{"compound": "single Bi adatom on Ru(0001), with a quarter layer of O in hcp hollows (2×2)", "system": "unreacted with the surface", "method": "RPBE", "remark": "the same calculation in r2SCAN+rVV10 missed its lab check", "binding energy against the free atom (positive if bound) [eV]": 3.01}
{"compound": "single Ir adatom on bare CoSi2(111), ending in a Si-Co-Si trilayer", "system": "including any reaction with the surface", "method": "RPBE", "remark": "the same calculation in r2SCAN+rVV10 missed its lab check; it reacts with the surface, and a lower structure may well be missing", "binding energy against the free atom (positive if bound) [eV]": 6.94}